Simulation summary

Rb6ICl5 (space group P-62m, #189) was studied in PET-OMAD-S (machine-learned potential), where its Hill-averaged shear modulus GH equals 6.57 GPa, its E_Hill equals 17.11 GPa, its highest zone-center phonon frequency of the computed cell equals 132.3 cm⁻¹, its ΔE_mix vs. P63/mmc RbI and P63/mmc RbCl equals 12.99 meV atom⁻¹, its isotropic Poisson ratio (VRH) equals 0.302 and its longitudinal acoustic velocity (polycrystalline average) equals 2.756 km s⁻¹.